When the (001) surface plane of Pt3CuAl (space group Cmcm) is calculated with r2SCAN, the work function Φ is 5.12 eV.
When the (010) surface of TaWSi3P (space group Amm2) is calculated with r2SCAN, the work function Φ is 4.24 eV.